First-principles data

## cubic lead calcium oxide PbCa₃O₄ [Pm3̄m]
PBEsol results
remark: doubtful
static dielectric constant: 38.8

## Ag3PS4 [P-43m]
vdW-DF-cx results
remark: without LO-TO splitting
highest zone-center phonon frequency: 460 cm⁻¹